Relaxed structures from a DFT study of an adlayer of Me-amd on Al/Cu-terminated θ-CuAl2(101)

They can include metastable forms and reference structures, such as a clean host or a free molecule. Learned potentials proposed many of the starting structures, and made any amorphous part.

A slab (Al48C4Cu24H9N2), relaxed in rev-vdW-DF2 with the first 30 atoms held:
87
Lattice="12.0884 0 0 -3.0221 11.6434 0 0 0 25" pbc="T T F"
Al 3.979 2.763 6
Al 10.023 2.763 6
Al 0.957 6.644 6
Al 7.001 6.644 6
Al -2.065 10.525 6
Al 3.979 10.525 6
Cu 0 1.254 6.348
Cu 6.044 1.254 6.348
Cu 3.022 5.135 6.348
Cu 9.066 5.135 6.348
Cu 0 9.016 6.348
Cu 6.044 9.016 6.348
Al 0.957 3.626 6.696
Al 7.001 3.626 6.696
Al 3.979 7.507 6.696
Al 10.023 7.507 6.696
Al 0.957 11.388 6.696
Al 7.001 11.388 6.696
Al 2.065 1.235 7.896
Al 8.11 1.235 7.896
Al -0.957 5.116 7.896
Al 5.088 5.116 7.896
Al 2.065 8.997 7.896
Al 8.11 8.997 7.896
Cu 3.022 3.607 8.244
Cu 9.066 3.607 8.244
Cu 0 7.488 8.244
Cu 6.044 7.488 8.244
Cu 3.022 11.369 8.244
Cu 9.066 11.369 8.244
Al 5.06 2.083 8.577
Al 11.109 2.09 8.588
Al 2.047 5.951 8.612
Al 8.076 5.96 8.598
Al -0.974 9.846 8.581
Al 5.079 9.853 8.587
Al 7.017 3.565 9.716
Al 3.976 7.458 9.716
Al 10.017 7.457 9.721
Al 0.957 11.333 9.743
Al 0.954 3.566 9.757
Al 7.018 11.336 9.753
Cu 2.992 2.04 10.139
Cu -0.032 5.92 10.134
Cu 3.001 9.816 10.119
Cu 9.058 9.815 10.137
Cu 9.052 2.053 10.152
Cu 6.065 5.94 10.251
Al 0.942 0.505 10.511
Al 7.015 0.483 10.475
Al 3.948 4.409 10.52
Al 7.066 8.233 10.517
Al 0.97 8.266 10.487
Al 9.879 4.463 10.619
Al 5.006 1.921 11.636
Al 11.082 2.032 11.628
Al -0.985 9.764 11.645
Al 5.042 9.762 11.614
Al 2.07 5.933 11.697
Cu 6.008 4.186 11.928
Cu 3.012 0.421 12.033
Cu 9.096 0.406 12.023
Cu 0.015 4.346 12.025
Cu 3.038 8.212 11.981
Cu 9.122 8.235 12.027
Al 8.001 5.943 12.057
Al 7.641 2.417 12.32
Al 1.655 2.542 12.335
Al -1.22 6.571 12.277
Al 5.074 6.897 12.34
Al 1.683 10.308 12.329
Al 7.736 10.297 12.35
H 9.3 4.433 13.899
N 7.671 5.755 13.993
N 5.68 6.962 14.164
H 3.951 8.117 14.444
C 8.702 4.953 14.664
C 6.732 6.34 14.734
C 4.77 7.703 15.05
H 9.4 5.578 15.245
H 8.266 4.181 15.316
H 5.279 8.55 15.54
H 4.318 7.059 15.821
C 6.821 6.33 16.238
H 7.748 5.888 16.604
H 6.756 7.357 16.625
H 5.975 5.773 16.669

A slab (Al48C4Cu24H9N2), relaxed in rev-vdW-DF2 with the first 30 atoms held:
87
Lattice="12.0884 0 0 -3.0221 11.6434 0 0 0 25" pbc="T T F"
Al 3.979 2.763 6
Al 10.023 2.763 6
Al 0.957 6.644 6
Al 7.001 6.644 6
Al -2.065 10.525 6
Al 3.979 10.525 6
Cu 0 1.254 6.348
Cu 6.044 1.254 6.348
Cu 3.022 5.135 6.348
Cu 9.066 5.135 6.348
Cu 0 9.016 6.348
Cu 6.044 9.016 6.348
Al 0.957 3.626 6.696
Al 7.001 3.626 6.696
Al 3.979 7.507 6.696
Al 10.023 7.507 6.696
Al 0.957 11.388 6.696
Al 7.001 11.388 6.696
Al 2.065 1.235 7.896
Al 8.11 1.235 7.896
Al -0.957 5.116 7.896
Al 5.088 5.116 7.896
Al 2.065 8.997 7.896
Al 8.11 8.997 7.896
Cu 3.022 3.607 8.244
Cu 9.066 3.607 8.244
Cu 0 7.488 8.244
Cu 6.044 7.488 8.244
Cu 3.022 11.369 8.244
Cu 9.066 11.369 8.244
Al 5.069 2.067 8.603
Al 11.087 2.062 8.581
Al 2.011 5.96 8.597
Al 8.106 5.968 8.621
Al -0.967 9.86 8.58
Al 5.063 9.851 8.582
Al 0.982 3.54 9.715
Al 10.04 7.492 9.743
Al 7.022 11.326 9.722
Al 6.983 3.557 9.771
Al 3.98 7.436 9.75
Al 0.983 11.323 9.776
Cu 6.016 5.922 10.11
Cu 3.016 9.797 10.137
Cu 9.058 9.802 10.147
Cu 3.018 2.035 10.154
Cu 9.023 2.081 10.249
Cu -0.046 5.953 10.248
Al 10.164 4.319 10.339
Al 6.997 8.317 10.444
Al 1.051 0.432 10.48
Al 4.04 4.337 10.518
Al 0.967 8.262 10.522
Al 7.013 0.52 10.551
Al 11.158 1.895 11.594
Al 2.079 5.871 11.578
Al 5.102 2.002 11.692
Al -0.992 9.738 11.678
Al 5.035 9.751 11.656
Al 7.766 6.087 11.839
Cu 9.143 0.361 11.967
Cu 0.134 4.207 11.964
Cu 3.07 8.176 12.039
Cu 9.091 8.182 12.018
Cu 3.095 0.401 12.053
Cu 6.099 4.275 12.051
Al 8.491 3.549 12.327
Al 10.373 6.113 12.294
Al 4.708 6.372 12.349
Al 1.702 10.259 12.349
Al 1.716 2.438 12.37
Al 7.739 10.25 12.359
N -1.252 5.288 13.983
N 9.337 3.479 14.07
H -0.041 7.005 14.089
H 7.848 2.023 14.346
C 10.311 4.217 14.614
C -0.267 6.118 14.702
C 8.744 2.394 14.87
H 0.686 5.589 14.866
H 9.43 1.538 14.986
H -0.662 6.476 15.666
H 8.418 2.745 15.861
C 10.853 3.845 15.97
H -0.171 4.089 16.048
H 10.733 2.776 16.171
H 10.325 4.401 16.763

A slab (Al48C4Cu24H9N2), relaxed in rev-vdW-DF2 with the first 30 atoms held:
87
Lattice="12.0884 0 0 -3.0221 11.6434 0 0 0 25" pbc="T T F"
Al 3.979 2.763 6
Al 10.023 2.763 6
Al 0.957 6.644 6
Al 7.001 6.644 6
Al -2.065 10.525 6
Al 3.979 10.525 6
Cu 0 1.254 6.348
Cu 6.044 1.254 6.348
Cu 3.022 5.135 6.348
Cu 9.066 5.135 6.348
Cu 0 9.016 6.348
Cu 6.044 9.016 6.348
Al 0.957 3.626 6.696
Al 7.001 3.626 6.696
Al 3.979 7.507 6.696
Al 10.023 7.507 6.696
Al 0.957 11.388 6.696
Al 7.001 11.388 6.696
Al 2.065 1.235 7.896
Al 8.11 1.235 7.896
Al -0.957 5.116 7.896
Al 5.088 5.116 7.896
Al 2.065 8.997 7.896
Al 8.11 8.997 7.896
Cu 3.022 3.607 8.244
Cu 9.066 3.607 8.244
Cu 0 7.488 8.244
Cu 6.044 7.488 8.244
Cu 3.022 11.369 8.244
Cu 9.066 11.369 8.244
Al 5.06 2.084 8.577
Al 11.109 2.09 8.588
Al 2.047 5.951 8.611
Al 8.076 5.96 8.598
Al -0.974 9.846 8.581
Al 5.079 9.853 8.587
Al 7.017 3.566 9.716
Al 3.976 7.458 9.717
Al 10.018 7.457 9.721
Al 0.958 11.333 9.744
Al 0.955 3.566 9.757
Al 7.018 11.337 9.753
Cu 2.992 2.04 10.139
Cu -0.031 5.92 10.134
Cu 3.002 9.816 10.12
Cu 9.059 9.816 10.137
Cu 9.052 2.054 10.152
Cu 6.065 5.941 10.251
Al 0.943 0.505 10.511
Al 7.014 0.483 10.475
Al 3.948 4.409 10.519
Al 7.067 8.233 10.517
Al 0.971 8.265 10.487
Al 9.88 4.463 10.618
Al 5.006 1.923 11.637
Al 11.083 2.033 11.628
Al -0.984 9.764 11.645
Al 5.044 9.763 11.611
Al 2.071 5.933 11.699
Cu 6.008 4.188 11.929
Cu 3.013 0.421 12.033
Cu 9.096 0.407 12.023
Cu 0.016 4.346 12.025
Cu 3.04 8.211 11.982
Cu 9.123 8.235 12.027
Al 8.003 5.943 12.055
Al 7.641 2.418 12.32
Al 1.656 2.542 12.335
Al -1.218 6.573 12.277
Al 5.077 6.897 12.344
Al 1.683 10.307 12.329
Al 7.737 10.298 12.35
H 9.295 4.423 13.9
N 7.68 5.761 13.992
N 5.698 6.982 14.164
H 3.979 8.152 14.443
C 8.709 4.957 14.664
C 6.751 6.361 14.733
C 4.803 7.744 15.047
H 9.418 5.582 15.231
H 8.271 4.196 15.328
H 5.322 8.596 15.515
H 4.356 7.116 15.834
C 6.854 6.373 16.237
H 7.779 5.924 16.6
H 6.808 7.408 16.606
H 6.004 5.835 16.685

A slab (Al48C4Cu24H9N2), relaxed in rev-vdW-DF2 with the first 30 atoms held:
87
Lattice="12.0884 0 0 -3.0221 11.6434 0 0 0 25" pbc="T T F"
Al 3.979 2.763 6
Al 10.023 2.763 6
Al 0.957 6.644 6
Al 7.001 6.644 6
Al -2.065 10.525 6
Al 3.979 10.525 6
Cu 0 1.254 6.348
Cu 6.044 1.254 6.348
Cu 3.022 5.135 6.348
Cu 9.066 5.135 6.348
Cu 0 9.016 6.348
Cu 6.044 9.016 6.348
Al 0.957 3.626 6.696
Al 7.001 3.626 6.696
Al 3.979 7.507 6.696
Al 10.023 7.507 6.696
Al 0.957 11.388 6.696
Al 7.001 11.388 6.696
Al 2.065 1.235 7.896
Al 8.11 1.235 7.896
Al -0.957 5.116 7.896
Al 5.088 5.116 7.896
Al 2.065 8.997 7.896
Al 8.11 8.997 7.896
Cu 3.022 3.607 8.244
Cu 9.066 3.607 8.244
Cu 0 7.488 8.244
Cu 6.044 7.488 8.244
Cu 3.022 11.369 8.244
Cu 9.066 11.369 8.244
Al 5.06 2.083 8.577
Al 11.109 2.089 8.588
Al 2.047 5.951 8.612
Al 8.076 5.96 8.598
Al -0.974 9.846 8.581
Al 5.079 9.853 8.587
Al 7.017 3.565 9.715
Al 3.976 7.459 9.716
Al 10.017 7.457 9.721
Al 0.957 11.333 9.743
Al 0.954 3.566 9.757
Al 7.018 11.336 9.754
Cu 2.991 2.04 10.139
Cu -0.032 5.92 10.134
Cu 3.001 9.816 10.119
Cu 9.058 9.815 10.137
Cu 9.052 2.053 10.152
Cu 6.065 5.94 10.25
Al 0.942 0.505 10.511
Al 7.015 0.482 10.475
Al 3.948 4.409 10.52
Al 7.065 8.233 10.518
Al 0.97 8.266 10.486
Al 9.879 4.463 10.618
Al 5.006 1.921 11.636
Al 11.082 2.032 11.628
Al -0.985 9.763 11.646
Al 5.042 9.761 11.614
Al 2.069 5.933 11.697
Cu 6.008 4.185 11.928
Cu 3.012 0.421 12.033
Cu 9.096 0.406 12.023
Cu 0.015 4.345 12.025
Cu 3.038 8.212 11.981
Cu 9.122 8.234 12.027
Al 8.001 5.943 12.056
Al 7.642 2.417 12.32
Al 1.655 2.542 12.335
Al -1.22 6.571 12.276
Al 5.07 6.891 12.34
Al 1.682 10.307 12.329
Al 7.735 10.296 12.35
H 9.301 4.435 13.899
N 7.673 5.757 13.992
N 5.676 6.956 14.165
H 3.939 8.098 14.447
C 8.706 4.959 14.663
C 6.733 6.341 14.733
C 4.762 7.691 15.052
H 9.407 5.588 15.237
H 8.273 4.19 15.321
H 5.266 8.542 15.54
H 4.317 7.044 15.824
C 6.827 6.337 16.237
H 7.759 5.904 16.601
H 6.754 7.365 16.62
H 5.987 5.774 16.673

A slab (Al48C4Cu24H9N2), relaxed in rev-vdW-DF2 with the first 30 atoms held:
87
Lattice="12.0884 0 0 -3.0221 11.6434 0 0 0 25" pbc="T T F"
Al 3.979 2.763 6
Al 10.023 2.763 6
Al 0.957 6.644 6
Al 7.001 6.644 6
Al -2.065 10.525 6
Al 3.979 10.525 6
Cu 0 1.254 6.348
Cu 6.044 1.254 6.348
Cu 3.022 5.135 6.348
Cu 9.066 5.135 6.348
Cu 0 9.016 6.348
Cu 6.044 9.016 6.348
Al 0.957 3.626 6.696
Al 7.001 3.626 6.696
Al 3.979 7.507 6.696
Al 10.023 7.507 6.696
Al 0.957 11.388 6.696
Al 7.001 11.388 6.696
Al 2.065 1.235 7.896
Al 8.11 1.235 7.896
Al -0.957 5.116 7.896
Al 5.088 5.116 7.896
Al 2.065 8.997 7.896
Al 8.11 8.997 7.896
Cu 3.022 3.607 8.244
Cu 9.066 3.607 8.244
Cu 0 7.488 8.244
Cu 6.044 7.488 8.244
Cu 3.022 11.369 8.244
Cu 9.066 11.369 8.244
Al 5.054 2.079 8.598
Al 11.113 2.07 8.612
Al 2.057 5.972 8.587
Al 8.092 5.965 8.581
Al -0.984 9.846 8.577
Al 5.065 9.852 8.588
Al 0.954 3.577 9.716
Al 6.995 3.576 9.721
Al 10.024 7.452 9.744
Al 0.973 11.328 9.716
Al 3.996 7.455 9.753
Al 6.999 11.329 9.757
Cu 9.035 2.039 10.134
Cu -0.021 5.935 10.12
Cu 6.036 5.934 10.137
Cu 9.036 9.802 10.139
Cu 3.008 9.816 10.152
Cu 3.043 2.059 10.251
Al 0.926 0.528 10.52
Al 4.045 4.352 10.517
Al 10.037 4.384 10.487
Al 0.97 8.245 10.474
Al 6.987 8.267 10.511
Al 6.858 0.582 10.618
Al 2.021 5.882 11.611
Al 8.082 5.882 11.645
Al -1.039 9.684 11.637
Al 5.038 9.795 11.628
Al 11.136 2.053 11.698
Cu 2.986 0.306 11.929
Cu 9.082 0.464 12.025
Cu 0.018 4.331 11.982
Cu 6.1 4.353 12.028
Cu 3.052 8.168 12.023
Cu 9.057 8.183 12.033
Al 4.981 2.061 12.057
Al 7.848 2.691 12.277
Al 2.057 3.02 12.342
Al -1.339 6.426 12.33
Al 1.597 10.179 12.319
Al 7.7 10.304 12.335
Al 4.714 6.416 12.35
H 6.285 0.554 13.896
N 4.654 1.872 13.993
N 2.671 3.093 14.164
H 0.969 4.287 14.44
C 5.683 1.067 14.662
C 3.718 2.462 14.734
C 1.774 3.851 15.049
H 5.246 0.288 15.306
H 6.377 1.689 15.252
H 2.301 4.681 15.547
H 1.302 3.213 15.813
C 3.806 2.454 16.238
H 4.704 1.957 16.608
H 3.804 3.486 16.618
H 2.926 1.953 16.672

A slab (Al48C8Cu24H18N4), relaxed in rev-vdW-DF2 with the first 30 atoms held:
102
Lattice="12.0884 0 0 -3.0221 11.6434 0 0 0 25" pbc="T T F"
Al 3.979 2.763 6
Al 10.023 2.763 6
Al 0.957 6.644 6
Al 7.001 6.644 6
Al -2.065 10.525 6
Al 3.979 10.525 6
Cu 0 1.254 6.348
Cu 6.044 1.254 6.348
Cu 3.022 5.135 6.348
Cu 9.066 5.135 6.348
Cu 0 9.016 6.348
Cu 6.044 9.016 6.348
Al 0.957 3.626 6.696
Al 7.001 3.626 6.696
Al 3.979 7.507 6.696
Al 10.023 7.507 6.696
Al 0.957 11.388 6.696
Al 7.001 11.388 6.696
Al 2.065 1.235 7.896
Al 8.11 1.235 7.896
Al -0.957 5.116 7.896
Al 5.088 5.116 7.896
Al 2.065 8.997 7.896
Al 8.11 8.997 7.896
Cu 3.022 3.607 8.244
Cu 9.066 3.607 8.244
Cu 0 7.488 8.244
Cu 6.044 7.488 8.244
Cu 3.022 11.369 8.244
Cu 9.066 11.369 8.244
Al 11.068 2.042 8.572
Al 5.052 2.053 8.594
Al 2.02 5.961 8.596
Al 8.074 5.96 8.638
Al -0.963 9.864 8.574
Al 5.068 9.867 8.577
Al 0.977 3.528 9.72
Al 6.989 3.554 9.687
Al 3.981 7.478 9.707
Al 10.041 7.496 9.713
Al 7.019 11.322 9.725
Al 0.984 11.323 9.774
Cu 3.011 9.8 10.124
Cu 9.053 9.805 10.122
Cu 2.989 2.022 10.159
Cu -0.069 5.95 10.237
Cu 8.991 2.074 10.282
Al 10.27 4.201 10.305
Cu 6.04 5.96 10.264
Al 1.031 0.423 10.47
Al 7.021 0.488 10.54
Al 4.039 4.313 10.493
Al 0.95 8.282 10.495
Al 7.02 8.281 10.454
Al 2.041 5.899 11.524
Al 11.125 1.837 11.609
Al 5.069 1.923 11.656
Al -1.003 9.741 11.666
Al 5.012 9.697 11.687
Cu 6.125 4.154 11.944
Cu 9.122 0.303 11.965
Cu 0.152 4.198 11.977
Cu 3.023 8.191 12.005
Cu 9.098 8.185 11.962
Cu 3.072 0.376 12.06
Al 10.199 6.037 12.189
Al 8.516 3.733 12.268
Al 4.574 6.364 12.328
Al 7.736 10.22 12.335
Al 1.63 2.341 12.386
Al 7.501 6.307 12.411
Al 1.704 10.263 12.354
H 3.04 4.66 13.945
N -1.262 5.316 13.891
H 0.059 6.95 13.88
N 9.346 3.509 14.021
N 4.894 5.622 14.102
H 7.98 1.928 14.186
N 7.003 6.556 14.298
H 8.684 7.772 14.545
C 10.31 4.261 14.56
C -0.286 6.174 14.58
C 3.82 4.827 14.701
C 8.789 2.381 14.78
H 0.603 5.614 14.913
C 5.943 5.967 14.862
H 9.536 1.592 14.968
H 4.176 3.833 15.023
C 8.005 7.176 15.172
H -0.735 6.686 15.449
H 3.353 5.34 15.559
H 8.346 2.705 15.738
H 8.614 6.426 15.71
H -0.139 3.635 15.774
C 10.894 3.926 15.907
H 7.543 7.857 15.904
C 5.904 5.658 16.335
H 10.375 3.102 16.4
H 5.65 4.598 16.485
H -1.209 4.8 16.574
H 6.858 5.857 16.828
H 5.121 6.248 16.838

A slab (Al48C8Cu24H18N4), relaxed in rev-vdW-DF2 with the first 30 atoms held:
102
Lattice="12.0884 0 0 -3.0221 11.6434 0 0 0 25" pbc="T T F"
Al 3.979 2.763 6
Al 10.023 2.763 6
Al 0.957 6.644 6
Al 7.001 6.644 6
Al -2.065 10.525 6
Al 3.979 10.525 6
Cu 0 1.254 6.348
Cu 6.044 1.254 6.348
Cu 3.022 5.135 6.348
Cu 9.066 5.135 6.348
Cu 0 9.016 6.348
Cu 6.044 9.016 6.348
Al 0.957 3.626 6.696
Al 7.001 3.626 6.696
Al 3.979 7.507 6.696
Al 10.023 7.507 6.696
Al 0.957 11.388 6.696
Al 7.001 11.388 6.696
Al 2.065 1.235 7.896
Al 8.11 1.235 7.896
Al -0.957 5.116 7.896
Al 5.088 5.116 7.896
Al 2.065 8.997 7.896
Al 8.11 8.997 7.896
Cu 3.022 3.607 8.244
Cu 9.066 3.607 8.244
Cu 0 7.488 8.244
Cu 6.044 7.488 8.244
Cu 3.022 11.369 8.244
Cu 9.066 11.369 8.244
Al 11.067 2.042 8.572
Al 5.053 2.054 8.594
Al 2.02 5.961 8.597
Al 8.075 5.959 8.638
Al -0.962 9.864 8.574
Al 5.068 9.867 8.578
Al 0.977 3.526 9.719
Al 6.99 3.554 9.689
Al 3.981 7.477 9.707
Al 10.041 7.496 9.712
Al 7.02 11.321 9.725
Al 0.985 11.323 9.774
Cu 3.011 9.799 10.124
Cu 9.053 9.804 10.122
Cu 2.99 2.022 10.159
Cu -0.068 5.949 10.236
Cu 8.991 2.072 10.283
Al 10.271 4.199 10.304
Cu 6.041 5.96 10.263
Al 1.032 0.422 10.469
Al 7.022 0.486 10.541
Al 4.041 4.313 10.493
Al 0.951 8.28 10.496
Al 7.021 8.281 10.453
Al 2.041 5.896 11.528
Al 11.124 1.835 11.609
Al 5.071 1.924 11.655
Al -1.001 9.741 11.665
Al 5.012 9.695 11.688
Cu 6.126 4.156 11.946
Cu 9.123 0.3 11.965
Cu 0.153 4.196 11.976
Cu 3.023 8.189 12.004
Cu 9.101 8.185 11.961
Cu 3.074 0.375 12.059
Al 10.201 6.035 12.185
Al 8.518 3.735 12.269
Al 4.575 6.361 12.326
Al 7.735 10.215 12.338
Al 1.626 2.336 12.385
Al 7.503 6.308 12.41
Al 1.705 10.261 12.354
H 3.168 4.48 13.885
N -1.262 5.32 13.889
H 0.058 6.954 13.874
N 9.35 3.509 14.02
N 4.898 5.637 14.107
H 8 1.914 14.18
N 7.006 6.576 14.293
H 8.809 7.605 14.542
C 10.312 4.265 14.56
C -0.287 6.179 14.576
C 3.831 4.822 14.693
C 8.801 2.377 14.778
H 0.603 5.62 14.909
C 5.933 6.019 14.867
H 9.555 1.596 14.972
H 4.227 3.922 15.19
C 8.021 7.166 15.17
H 3.212 5.395 15.406
H -0.735 6.692 15.445
H 8.349 2.696 15.733
H -0.143 3.631 15.777
H 8.485 6.415 15.835
H 7.605 7.978 15.789
C 10.893 3.935 15.908
H 10.366 3.12 16.409
C 5.913 5.822 16.36
H -1.199 4.814 16.568
H 6.73 5.148 16.666
H 4.968 5.407 16.718
H 6.084 6.781 16.87

A slab (Al48C8Cu24H18N4), relaxed in rev-vdW-DF2 with the first 30 atoms held:
102
Lattice="12.0884 0 0 -3.0221 11.6434 0 0 0 25" pbc="T T F"
Al 3.979 2.763 6
Al 10.023 2.763 6
Al 0.957 6.644 6
Al 7.001 6.644 6
Al -2.065 10.525 6
Al 3.979 10.525 6
Cu 0 1.254 6.348
Cu 6.044 1.254 6.348
Cu 3.022 5.135 6.348
Cu 9.066 5.135 6.348
Cu 0 9.016 6.348
Cu 6.044 9.016 6.348
Al 0.957 3.626 6.696
Al 7.001 3.626 6.696
Al 3.979 7.507 6.696
Al 10.023 7.507 6.696
Al 0.957 11.388 6.696
Al 7.001 11.388 6.696
Al 2.065 1.235 7.896
Al 8.11 1.235 7.896
Al -0.957 5.116 7.896
Al 5.088 5.116 7.896
Al 2.065 8.997 7.896
Al 8.11 8.997 7.896
Cu 3.022 3.607 8.244
Cu 9.066 3.607 8.244
Cu 0 7.488 8.244
Cu 6.044 7.488 8.244
Cu 3.022 11.369 8.244
Cu 9.066 11.369 8.244
Al 5.048 2.069 8.6
Al 11.092 2.069 8.6
Al 2.055 5.972 8.571
Al 8.099 5.972 8.572
Al -0.988 9.85 8.576
Al 5.056 9.85 8.575
Al 0.943 3.572 9.694
Al 6.987 3.572 9.694
Al 3.99 7.454 9.743
Al 10.033 7.455 9.743
Al 0.964 11.33 9.722
Al 7.008 11.33 9.722
Cu -0.008 5.94 10.11
Cu 6.037 5.939 10.111
Cu 2.993 9.808 10.14
Cu 9.036 9.809 10.141
Cu 3.012 2.063 10.239
Cu 9.056 2.063 10.238
Al 4.077 4.353 10.493
Al 10.12 4.355 10.493
Al 0.95 8.259 10.479
Al 6.994 8.258 10.479
Al 0.786 0.611 10.617
Al 6.83 0.61 10.619
Al 2.058 5.901 11.569
Al 8.101 5.901 11.575
Al -1.047 9.707 11.63
Al 4.996 9.71 11.63
Cu 2.955 0.335 11.922
Cu 9.001 0.338 11.924
Al 5.029 2.091 12.013
Al 11.075 2.091 12.013
Cu 0.095 4.359 11.975
Cu 6.141 4.357 11.976
Cu 3.031 8.166 12.026
Cu 9.074 8.167 12.026
Al 2.171 3.122 12.347
Al 8.22 3.12 12.349
Al -1.297 6.432 12.338
Al 4.746 6.428 12.339
Al 1.587 10.205 12.312
Al 7.627 10.202 12.311
H 0.373 0.614 13.805
H 6.495 0.728 13.832
N 4.764 1.907 13.957
N 10.821 1.911 13.96
N 2.853 3.224 14.159
N 8.907 3.227 14.159
H 7.336 4.587 14.434
H 1.409 4.724 14.401
C -0.239 1.08 14.595
C 5.802 1.1 14.605
C 3.862 2.526 14.716
C 9.934 2.552 14.717
C 2.095 4.134 15.028
C 8.132 4.117 15.032
H 5.385 0.218 15.118
H 11.414 0.264 15.193
H 0.444 1.673 15.225
H 6.396 1.69 15.323
H 8.759 4.924 15.448
H 2.759 4.837 15.557
H 1.474 3.602 15.771
H 7.647 3.581 15.866
C 3.992 2.472 16.218
C 10.067 2.568 16.219
H 4.392 1.507 16.547
H 10.849 1.896 16.578
H 4.687 3.255 16.566
H 10.305 3.588 16.561
H 9.119 2.284 16.698
H 3.032 2.636 16.717

A slab (Al48C8Cu24H18N4), relaxed in rev-vdW-DF2 with the first 30 atoms held:
102
Lattice="12.0884 0 0 -3.0221 11.6434 0 0 0 25" pbc="T T F"
Al 3.979 2.763 6
Al 10.023 2.763 6
Al 0.957 6.644 6
Al 7.001 6.644 6
Al -2.065 10.525 6
Al 3.979 10.525 6
Cu 0 1.254 6.348
Cu 6.044 1.254 6.348
Cu 3.022 5.135 6.348
Cu 9.066 5.135 6.348
Cu 0 9.016 6.348
Cu 6.044 9.016 6.348
Al 0.957 3.626 6.696
Al 7.001 3.626 6.696
Al 3.979 7.507 6.696
Al 10.023 7.507 6.696
Al 0.957 11.388 6.696
Al 7.001 11.388 6.696
Al 2.065 1.235 7.896
Al 8.11 1.235 7.896
Al -0.957 5.116 7.896
Al 5.088 5.116 7.896
Al 2.065 8.997 7.896
Al 8.11 8.997 7.896
Cu 3.022 3.607 8.244
Cu 9.066 3.607 8.244
Cu 0 7.488 8.244
Cu 6.044 7.488 8.244
Cu 3.022 11.369 8.244
Cu 9.066 11.369 8.244
Al 5.048 2.068 8.6
Al 11.092 2.068 8.6
Al 2.055 5.972 8.572
Al 8.1 5.972 8.572
Al -0.988 9.849 8.576
Al 5.056 9.849 8.575
Al 0.943 3.572 9.694
Al 6.987 3.572 9.693
Al 3.99 7.454 9.743
Al 10.034 7.454 9.744
Al 0.963 11.33 9.722
Al 7.007 11.33 9.722
Cu -0.008 5.94 10.111
Cu 6.036 5.94 10.111
Cu 2.992 9.809 10.141
Cu 9.036 9.809 10.141
Cu 3.011 2.063 10.237
Cu 9.055 2.062 10.236
Al 4.076 4.354 10.493
Al 10.12 4.354 10.494
Al 0.949 8.258 10.48
Al 6.994 8.258 10.48
Al 0.786 0.611 10.618
Al 6.83 0.61 10.618
Al 2.057 5.9 11.575
Al 8.101 5.899 11.576
Al -1.048 9.71 11.63
Al 4.997 9.71 11.629
Cu 2.956 0.339 11.925
Cu 9 0.339 11.924
Al 5.03 2.089 12.014
Al 11.072 2.089 12.013
Cu 0.096 4.356 11.974
Cu 6.14 4.356 11.973
Cu 3.03 8.166 12.026
Cu 9.074 8.167 12.026
Al 2.174 3.119 12.348
Al 8.215 3.114 12.348
Al -1.299 6.428 12.339
Al 4.746 6.429 12.338
Al 1.584 10.204 12.311
Al 7.629 10.205 12.312
H 0.357 0.608 13.813
H 6.403 0.607 13.813
N 4.776 1.921 13.963
N 10.82 1.926 13.962
N 2.86 3.234 14.159
N 8.897 3.228 14.159
H 7.285 4.538 14.439
H 1.266 4.567 14.435
C -0.236 1.101 14.6
C 5.804 1.092 14.6
C 3.892 2.568 14.718
C 9.935 2.571 14.717
C 2.081 4.124 15.028
C 8.109 4.109 15.03
H 5.368 0.29 15.218
H 11.42 0.306 15.228
H 0.465 1.704 15.201
H 6.5 1.689 15.212
H 8.715 4.947 15.415
H 2.697 4.952 15.419
H 1.621 3.594 15.88
H 7.662 3.575 15.886
C 4.032 2.599 16.219
C 10.082 2.611 16.218
H 10.242 3.649 16.549
H 4.85 1.972 16.578
H 10.917 2.005 16.575
H 4.216 3.632 16.555
H 3.103 2.267 16.704
H 9.163 2.257 16.709
